Calculated properties

r2SCAN meta-GGA predicts that an In atom (bonded to 5 O; 3.29 Å from the defect) at an O vacancy (charge +2; the missing O was bonded to 1 In, 2 Ga and 1 Zn; nearest metals Ga at 2.2 Å, Ga at 2.2 Å, In at 2.3 Å, Zn at 2.7 Å and In at 3.3 Å) in am-InGaZnO4 (remark: such values missed their lab check, which had only other elements; a learned potential made the glass; the sign means little, as η is near 1) has a quadrupole coupling C_Q of ¹¹⁵In of 66 MHz and a field-gradient asymmetry η of 0.92.